First-principles data

Calculations on 7.6×10²⁰ cm⁻³ Al-doped SiC (polytype 3C, F-43m, C-site dopant fraction 1.56%) (periodic dopants in charge state q = 0, undoped lattice parameters from r2SCAN, w/o SOC) with TASK on r2SCAN geometries (remark: not checked against measurements) yield a share of the conduction band edge on Al of 1.4 % and a spin splitting of the conduction band edge (minority minus majority) of 0.014 eV.